DFT results

1. α-cristobalite SiO2(101) with 4.9 single silanols per nm², reaction O-H* + AlHMe2 → O-AlMe2* + H2 (first ligand exchange), 1.63 nm² cell: HSE06-D3(BJ)//r2SCAN+rVV10 with a CCSD(T) cluster correction (remark: r2SCAN+rVV10 missed its lab check on barriers) activation barrier (from the adsorbed state) 0.76 eV, transition-state energy (relative to the separated reactants) -0.58 eV, reverse barrier (from the adsorbed products) 1.69 eV
2. Si(100)-(2×1), with one F on each dimer atom, etch step (*Ge)(*Si)(*SiF)SiF → the surface without it + SiF2(g) (SiF2 leaving, with its neighbour's F; Ge in place of one of the site's Si neighbours), 1.18 nm² cell: RPBE//r2SCAN+rVV10 (remark: r2SCAN+rVV10 missed its lab check on barriers; a spin crossing wasn't calculated; for the first to leave a perfect terrace; the products lie above the transition state; the saddle covers only part of the step) activation barrier 3.87 eV, overall barrier (largest rise from any state to a later one, desorption included) 3.87 eV